Experimentally, Fe2O3 (maghemite (γ)) has a saturation moment per atom of 0.5 μB.
Q: What does r2SCAN+U+rVV10 give for post-perovskite Fe2O3 in Cmcm?
A: The net magnetization is 0.0 μB/atom.

Q: What does r2SCAN give for NiFeV$_4$O$_{12}$ in P2/m (remark: the magnetic order is undecided)?
A: The net magnetization is 0.3 μB/atom.

Q: What does r2SCAN+rVV10 give for FeSbS in P2$_1$/c?
A: The net magnetization is 0.0 μB/atom.

Q: What does r2SCAN give for NiHf2N2 in I4/mmm?
A: The net magnetization is 0.0 μB/atom.